Computed values

Calculations on a Bi-on-Ti substitution in anatase (TiO$_{2}$) (charge -1, atom: Ti with 6 O at 1.91 to 2.01 Å, 3.2 Å from the defect) with HSE06 ΔSCF on r²SCAN geometries (remark: such values missed their lab check, which had only other elements) yield a ΔBE(Ti 2p) vs. defect-free bulk of -0.64 eV.